First-principles data

SiH3 adsorbed on (112)-oriented, Si-terminated tetragonal MoSi2 after prior adsorption of 4.8 Cl atoms/nm², 1.24 nm² surface supercell; RPBE//rev-vdW-DF2 (remark: the same calculation in rev-vdW-DF2 missed its lab check on clean surfaces; the surface itself rearranges; the layer rearranges into a higher form than its reference, and a lower one may exist); ΔEf [SiH4(g)/H2(g) reference] 0.44 eV; change in E_ads with respect to the pristine surface (positive = less strongly bound) 0.95 eV
Ga_Zr in a-ZrB2, averaged over sites; PBEsol on r²SCAN geometries (remark: not checked against measurements; a learned potential made the glass; some hops differ from the host atom's; only 2 sites gave a value; sites were chosen for an easy hop of the host's atom); vacancy-hop activation energy relative to Zr self-diffusion (migration barrier difference minus binding energy) -0.79 eV
monoclinic zirconium(IV) oxide (space group P21/c), defect pair of a Cl substitutional on O and an O monovacancy, charge +2, spin 1/2, on the O site with 3 Zr at a mean 2.09 Å and the O site with 3 Zr at a mean 2.09 Å, about C1 symmetry, nucleus: Zr with 6 O at 2.03 to 2.28 Å, 3.48 Å from the atom with the most spin; r²SCAN on HSE06 geometries (remark: hardly checked against measurements for such a metal; the orbital term is left out, and may be large; the isotropic part lacks core polarization; in a test radical the isotropic part was over 25% off the all-electron value); b(⁹¹Zr) (axial hf coupling, A∥ = a + 2b) -10.5 MHz
reaction MoHCp(CO)3* → MoHCp(CO)2* + CO* on Mo(110) precovered with 1.7 (Cp) per nm², 1.75 nm² surface supercell; rev-vdW-DF2 (remark: an earlier saddle may be higher); dTS(Mo-C), breaking bond 3.25 angstrom; ν‡ (magnitude of the imaginary frequency, fixed slab) 40 cm-1; net Bader charge of the adsorbate at the transition state -3.21 e; ZPE(TS) − ZPE(reactant state) -0.01 eV
exchange reaction TaH2(CH3O)3(g) + AlH3(g) → TaH3(CH3O)2(g) + AlH2(CH3O)(g); transition-state theory with Eckart tunneling on ωB97M-V//ωB97X-D3(BJ) (remark: not checked against measurements; in ωB97M-V at 300 °C it's limited by collisions, so only an upper bound; overstated, as the saddle lies below the reactants; the pair may be trapped as a complex); log₁₀[k∞(100 °C)/(cm³ molec⁻¹ s⁻¹)] -9.4; log₁₀[k∞(200 °C)/(cm³ molec⁻¹ s⁻¹)] -9.3; log₁₀[k∞(300 °C)/(cm³ molec⁻¹ s⁻¹)] -9.3; log₁₀[k∞(400 °C)/(cm³ molec⁻¹ s⁻¹)] -9.3
clean (101)-oriented anatase-type TiO2 surface, F atom (bonded to Ti of the surface) of reacted ClF3 (split into ClF2 (on O) and F (on Ti)), at a coverage of 0.86/nm²; r²SCAN+rVV10 (remark: other products may be lower); r(F_ads–Ti_surf) 1.83 angstrom; vertical position with respect to the top non-H surface atom prior to adsorption 1.1 angstrom
monoclinic hafnium(IV) oxide (space group P21/c), defect pair of a Ta substitutional on Hf and an Y substitutional on Hf, charge -1, spin 1/2, about C1 symmetry, nucleus: Hf with 7 O at 2.01 to 2.28 Å, 3.4 Å from the atom with the most spin; r²SCAN on HSE06 geometries (remark: hardly checked against measurements for such a metal; the isotropic part lacks core polarization); A_iso(¹⁷⁷Hf) 2.51 MHz; axial part (A∥ − A_iso)/2 of the ¹⁷⁷Hf hyperfine tensor 0.57 MHz
an extra Zn atom in amorphous Ga2O3, charge +2, Fermi level at mid-gap, mean over cells' lowest sites; PBEsol on r²SCAN geometries (remark: not checked against measurements; a learned potential made the glass); dissolution energy relative to bulk Zn -2.24 eV; E_sol (ref. free Zn atom) -3.82 eV
non-crystalline GeSe2, reaction Ge-Se + HBr → Ge-Br + H-Se of one molecule with one Ge-Se bond, at one 2.51 Å bond picked as typical, with the attacked Ge bonded to 3 Se and 1 Ge, and the leaving Se to 3 Ge at angles of 105° and 111° to the bond; rev-vdW-DF2 on r²SCAN+rVV10 geometries (remark: barely checked against measurements; a learned potential made the glass; probably about 0.2 eV too low, to judge by coupled cluster on molecules; the highest of 2 saddles; a higher saddle may lie on the way); ETS (vs. free gas + empty glass) 0.72 eV; ΔE‡ relative to the molecule's lowest minimum beside the bond 1.26 eV
wurtzite Al0.67Sc0.33N(0001) capacitor with short-circuited Mo(110) electrodes, 8 cation planes thick, ordered alloy with zigzag chains of the rarer cation, bcc Mo strained to fit the film, single domain, with Y in place of all the outermost cations at its top interface, polarized toward the top interface, planes counted from the interface that the polarization points away from; r²SCAN+rVV10 (remark: not checked against measurements; an interface reacted); layer-resolved out-of-plane cation–anion polar shift (cation layer 1) 0.55 angstrom; layer-resolved out-of-plane cation–anion polar shift (cation layer 2) 0.52 angstrom; layer-resolved out-of-plane cation–anion polar shift (cation layer 3) 0.53 angstrom; layer-resolved out-of-plane cation–anion polar shift (cation layer 4) 0.53 angstrom; layer-resolved out-of-plane cation–anion polar shift (cation layer 5) 0.53 angstrom; layer-resolved out-of-plane cation–anion polar shift (cation layer 6) 0.52 angstrom
amorphous In-Ga-Zn oxide (In:Ga:Zn = 4:1:1), O atom (of a hydroxyl; neighbours Zn at 2.06 Å (which has 4 O), Zn at 2.15 Å (4 O), In at 2.25 Å (6 O); H at 0.973 Å; 0.97 Å from the defect) at interstitial H (charge +1; as a hydroxyl; nearest metals Zn at 2.4 Å, Zn at 2.5 Å, In at 2.6 Å, Ga at 2.6 Å and Ga at 2.8 Å), 1 eV broadening, energy scale calibrated to ZnO's measured peak; LAK with a full core hole on r²SCAN geometries (remark: not checked against measurements; a learned potential made the glass); O K-edge σ_abs at peak 1 of 3 1.62 Mb; oxygen K-edge photoabsorption cross section at peak 2 of 3 1.07 Mb; O K-edge XANES intensity at the top of peak 3 of 3 (as a cross section) 0.45 Mb
beta-Ga2O3 (space group C2/m), Mg on Ga's site next to Mg on Ga's site, charge 0, spin 1, on the Ga site with 4 O at a mean 1.84 Å and the Ga site with 6 O at a mean 2.00 Å, about C1 symmetry, nucleus: O with 3 Ga at 1.87 to 2.02 Å, 3.96 Å from the atom with the most spin; r²SCAN on HSE06 geometries; ¹⁷O CQ 0.68 MHz; integrated spin magnetization in the atom's Voronoi volume 0.266 electrons
alpha-aluminum(III) oxide (space group R-3c), defect pair of a Cl substitutional on O and a N substitutional on O, charge +1, spin 1/2, about C1 symmetry, nucleus: N with 4 Al at 1.91 to 2.02 Å, part of the defect and with the most spin; DD-PBE0 on HSE06 geometries; isotropic ¹⁴N hfcc 23.7 MHz; axial part b of the ¹⁴N hyperfine interaction (A∥ = a_iso + 2b) 39.1 MHz; ¹⁴N nuclear quadrupole coupling constant 5.82 MHz; integrated spin magnetization in the atom's Voronoi volume 0.827 electrons
Si0.5Ge0.5(100)-(2×1), with one Cl on each dimer atom, C atom (in CH3; bonded to 3 H, and to Si of the surface) of reacted AlMe2Cl (split into CH3AlCl2 (with Cl from the slab, on Cl) and CH3 (on Si)), coverage 0.82 per nm²; PBEsol ΔSCF on r²SCAN+rVV10 geometries (remark: its lab check passed, but had no case like this; one random arrangement of the alloy; other products may be lower); C 1s BE (vs. E_vac of the adsorbate-free surface, one-point calibration to experiment) 288.97 eV
one H2O molecule on a suspended 1H-MoS2 monolayer with a nanopore of one ring, three Mo and three S columns missing, saddle-point configuration for penetration; r²SCAN+rVV10 (remark: the gas bonds to the opening on its way, and may stay there; the molecule can also react with the sheet); aperture widening (avg. in-plane shift of nearest atoms away from guest) 0.00 angstrom; largest sheet-atom displacement 0.05 angstrom; total magnetization 0.00 Bohr magnetons; magnitude of the largest atomic moment opposing the main one, in its PAW sphere 0.54 Bohr magnetons; maximum atomic magnetic moment, absolute value integrated over the PAW sphere 0.54 Bohr magnetons
the reaction Ti(cyclo[CCHCHCHCHCH])(C6H6)* → Ti(C6H6)* + cyclo[CCHCHCHCHCH]* on Si/Ti-terminated Ti5Si3(0001); optB88-vdW//rev-vdW-DF2 (remark: the same calculation in rev-vdW-DF2 missed its lab check; the program warned about an electronic state; a much lower path may exist); reaction barrier measured from the adsorbed reactant 1.33 eV
(0001) surface of β-Si3N4 with NH2 and NH coverages of 6.0 and 6.0 nm⁻², C atom (in C6H14O3V; bonded to 3 H and C; one of 4 alike) of the adsorbed product of the step N-H* + VO(OiPr)3 → N-VO(OiPr)2* + iPrOH, at a coverage of 0.67/nm²; r²SCAN ΔSCF on r²SCAN+rVV10 geometries (remark: not checked against measurements; the product may have lower forms); core-level C 1s binding-energy shift (relative to C bonded to 3 H and C in gaseous VO(OiPr)3) -1.07 eV; initial-state part of the C 1s shift (relative to C bonded to 3 H and C in gaseous VO(OiPr)3) -0.31 eV; final-state (screening) part of the C 1s shift (relative to C bonded to 3 H and C in gaseous VO(OiPr)3) -0.76 eV
cubic calcium difluoride, defect pair of an O substitutional on F and a native F interstitial, trigonal C_3v center, charge q = 0; DFT (r2SCAN) (remark: the ground state's spin is unsure; the defect has a further local mode, which wasn't calculated); O-F bond distance at the defect site 1.478 angstrom; total spin moment m_spin 0 Bohr magnetons
zinc-blende ZnS(110), with one H2S for each top Zn, a third of them split into SH and H, band of the symmetric S-H stretch of hydrogen-bonded SH2 bonded to Zn (one mode per cell) at the reacting site after the step S-H* + MoO2Cl2 → S-MoO2Cl* + HCl, 1.2 nm² cell; DFT-PBEsol (remark: not checked against measurements; the product may have lower forms); IR intensity per cell with the field normal to the surface 13 km/mol
the aqueous cleavage of the Si-Si bond of Si(OH)3-SiH2SiH3 (a cluster model of silicon) by water, 3 further explicit waters, in pure water, an alternative to the lowest path found, associative path; PBE0-D3(BJ)/SMD//B3LYP-D4 (remark: this method missed its lab check); largest free energy barrier at 25 °C measured from the reactants or any preceding minimum 92.7 kJ/mol
diffusion of the Ti self-interstitial along the coincidence interface of C54 TiSi2(001) with N-terminated wurtzite AlN(000-1), interface built from 4 and 9 surface cells respectively, rotated 0.1° relative to each other, AlN strain components 2.5% and 1.9%, shortest cell edge a and longest c; DFT (r2SCAN) (remark: this method missed its lab check; an idealized interface; the defect's lowest form includes an antisite, and might come apart); point-defect segregation energy from bulk TiSi2 (negative if exothermic) -3.16 eV
La,P-codoped polar orthorhombic HfO2 (Pca2₁) with 6.25% La and 6.25% P on the cation sites, unstressed, one Hf28La2P2O64 SQS, +P to −P along the lowest unconstrained path located, 32 f.u. switched; r²SCAN+rVV10 (remark: not checked against measurements; the polar phase is strongly distorted); activation barrier for ferroelectric switching 22.1 meV per formula unit
α-cristobalite SiO2(101) slab with single (Q3) silanols at a coverage of 4.9 nm⁻², O atom (in C4H10GaO3; bonded to H and O; donating an H bond to O) of the adsorbed product of the step O-GaEt2* + O3 → O-GaEt(CH2CH2-OOOH)* (earlier: GaEt3 binds at O-H and loses Et as C2H6), at a coverage of 0.61/nm²; r²SCAN ΔSCF on r²SCAN+rVV10 geometries (remark: not checked against measurements; the product may have lower forms; less sure, as electrons probably drifted into a level that the hole pulls down); O 1s core-level shift (CLS) from O bonded to O in the free O3 molecule -3.08 eV; final-state part of ΔBE(O 1s) vs. O bonded to O in O3(g) -1.52 eV
Sn-doped InP (F-43m, 6.1×10²⁰ cm⁻³, 3.12% of P sites substituted), periodic impurity array (q = 0), undoped r2SCAN+rVV10 latt. params., w/o SOC; DFT (r2SCAN) (remark: not checked against measurements; its carriers are neither clearly free nor bound; the valence band edge is ill-defined); energy of the lowest minority-spin VBM-derived level relative to the undoped VBM -0.352 eV; share of the valence-band-edge spectral weight in its lowest-energy split component (minority spin) 34 %; doping-induced valence-band-edge shift ΔEv for the second-lowest split component (minority spin) 0.307 eV; minority-spin spectral weight of the second-lowest VBM sublevel 64 %
an O vacancy near the interface of SiO2 on Si(001), 5.9 Å into the amorphous SiO2 from interface 1, total charge 0, reaction: Si-Si + a free H atom → Si• + H-Si, or a bridge of H; RPBE (remark: one path at one site in one model; not checked against measurements); ΔEIS vs. the neutral site and an isolated H atom 0.18 eV; FS energy w.r.t. neutral site + H atom at infinite separation -0.63 eV
atomic H adsorbed on Al-terminated Al3Ti(110) precovered with 17.1 H per nm², 1.4 nm² cell; rev-vdW-DF2 (remark: this method missed its lab check on clean surfaces; the search may have missed a lower arrangement of the layer); E_f [reference species: H2(g)] -0.04 eV; change in E_ads with respect to the pristine surface (positive = less strongly bound) 0.11 eV
Ga interstitial near the amorphous HfO2/amorphous In3GaZn2O8 interface, 7.0 Å into the amorphous In3GaZn2O8 from interface 2, bonded to 4 O at charge +3; hybrid DFT (HSE06) (remark: one site in one model; shallow levels aren't counted); equilibrium charge state over the entire bandgap of amorphous In3GaZn2O8 3 e
hydroxylated h-La2O3(0001) with 10.0 OH nm⁻², O atom (in C6H17HfN2O; bonded to H and Hf, and to La of the surface; accepting an H bond from O) of the adsorbed product of the step O-Hf(NEtMe)3* + H2O → O-Hf(NEtMe)2(OH)* + HNEtMe (earlier: Hf(NEtMe)4 binds at O-H and loses NEtMe as HNEtMe), at a coverage of 0.83/nm²; r²SCAN on r²SCAN+rVV10 geometries (remark: one of several forms of this termination; the surface is metastable, as it has a lower form; the product may have lower forms; a little less sure, as it converged slowly); O Bader charge (core-hole state, incl. hole charge) -0.79 e; core-hole-induced increase in the adsorbate's Bader electron count (overestimates CT) 0.17
gas-phase dissociative ionization e⁻ + Si(OMe)3(Me-amd) → Si(OMe)3 + Me-amd⁺ (rearranged) + 2 e⁻, Me-amd: N,N'-dimethylacetamidinato; PBE0-D3(BJ)//ωB97X-D3(BJ) (remark: not checked against measurements); thermochemical threshold at 0 K 12.39 eV
bilayer of SnSSe (S-Sn-Se from the bottom) in AbC CbA stacking, stacking listed bottom to top, anions in uppercase; HSE06-D3(BJ) on r²SCAN+rVV10 geometries (remark: not checked against measurements); potential step (top vacuum minus bottom vacuum) 654.7 mV
bare W(110) surface, band of the symmetric W-O stretch of O bonded to C and two W (mixed with the Mo-C stretch of C bonded to Mo and O; 2 modes per cell) at the reacting site after the step Mo(CO)6 → Mo(CO)5* + CO*, 1.1 nm² supercell; r²SCAN+rVV10 (remark: such values missed their lab check in r2SCAN+rVV10; the product may have lower forms); intensity-weighted ⟨ν̃_harm⟩ 422 cm-1
reaction HfCpCl3* + Si* → HfCpCl2* + SiCl* on Si-terminated HfSi(210) (axes b < c < a); rev-vdW-DF2 (remark: this method missed its lab check; no saddle, and the path may rise further); maximum energy along the proposed reaction path, relative to the separately adsorbed reactants 0.81 eV